Calculated properties

According to r2SCAN on r2SCAN+rVV10 geometries, a surface Ga atom (bonded to 5 O; 4.4 Å below the adsorbate-free surface's top heavy atom) beside reacted GaCl3 (split into Cl2Ga (on O) and Cl (on Zn)) on a-InGaZnO4 with OH coverage of 6.9 nm⁻² (coverage 0.86 per nm²) (remark: one small patch, and a learned potential made the glass; the surface is metastable, as it has a lower form; other products may be lower) has a Bader charge of Ga (ground state) of 1.92 e and a Bader charge of Ga (with the core hole, counting its charge) of 2.30 e.
At the DFT (r2SCAN) level, the Ga_i-C_O complex in β-gallium sesquioxide (charge +3, on the Ga site with 4 O at 1.84 to 1.87 Å and the O site with 3 Ga at 1.84 to 1.94 Å, atom: Ga with 3 O at 1.80 to 2.00 Å and 1 C at 1.91 Å, part of the defect) shows a Bader charge of Ga (ground state) of 1.63 e.
According to DFT (r2SCAN), the Cl_N defect in wurtzite gallium mononitride [P63mc, hexagonal] (charge +2) has a Bader charge of Ga (mean over 4 atoms 2.4 Å from the defect's centre) of 1.58 e, a Bader charge of N (mean over 9 atoms 3.2 Å from the defect's centre) of -1.60 e and a Bader charge of N (mean over 3 atoms 3.3 Å from the defect's centre) of -1.60 e.
At the r2SCAN on r2SCAN+rVV10 geometries level, a surface Ga atom (bonded to 3 As, and to O of the adsorbate; 0.5 Å below the adsorbate-free surface's top heavy atom; one of 2 alike) beside reacted O3 (split into O2 (on As and Ga) and O (on Ga)) on bare GaAs(110) surface (coverage 0.74 per nm²) (remark: other products may be lower) shows a Bader charge of Ga (ground state) of 0.87 e, a Bader charge of Ga (with the core hole, counting its charge) of 0.82 e and a range of the initial-state Ga 2p3/2 shifts over the like atoms (highest less lowest) of 0.18 eV.